First-principles data

Within r2SCAN meta-GGA, the (100) surface plane of Co4InGe6 (I-42m) (no spin) is found to have an E_surf of 1.0 J/m^2.

Within r2SCAN+rVV10, the (102) surface of MgSnBi2 (I-42d) is found to have an E_surf of 0.5 J/m^2.

Within r2SCAN meta-GGA, the (151) surface of Nb10C7 (C2/m) is found to have an E_surf of 2.1 J/m^2.

The (11-2) surface plane of LaZr5N4 (C2/m) was studied in r2SCAN meta-GGA, where its E_surf equals 1.4 J/m^2.